Within rev-vdW-DF2, γ-TiAl(110), Al termination, with F in a subsurface interstitial site (indices of the four-atom cell, the most weakly bound atom of an adsorbed layer of 4.4 F atoms/nm² (3 per cell), with the others left on the surface, most stable site up to 2.15 Å deep) (remark: this method missed its lab check on pure metals) is found to have an energy relative to the adsorbed state F* of 2.39 eV.